Computed values

| formula | space group | system | theory | result |
|---|---|---|---|---|
| Al16CsLi3Pt8 | R-3m | - | r²SCAN | shear modulus 40 GPa; Young's modulus 106 GPa |
| Ni2Pd4Sb2Zn5 | R-3m | - | r²SCAN | density 8.76 g/cm³; energy above competing phases 68 meV/atom; cohesive energy 3.33 eV/atom; states at Fermi level 0.31 per eV per atom |
| Co2O11Te2W4 | I4/mmm | - | r²SCAN | volume 15.9 Å³ per atom |
| Er2RhAs2 | P63/mmc | (0001) surface | r2SCAN+rVV10 | work function 4.29 eV |
| Ba2HfO4 | I4/mmm | - | r²SCAN | energy of formation -3.42 eV per atom |
| AgCuSnTe3 | P21/m | - | r2SCAN+rVV10 | density 7.15 g/cm³; energy above competing phases 84 meV/atom; cohesive energy 3.13 eV/atom; states at Fermi level 0.46 per eV per atom |
| Mo3N4 | P6_3/m | - | r²SCAN | shear modulus 115 GPa; Young's modulus 294 GPa |
| Au2Ba2Pt | C2/m | - | r²SCAN | density 10.05 g/cm³; energy above competing phases 75 meV/atom; cohesive energy 4.09 eV/atom; states at Fermi level 0.39 per eV per atom |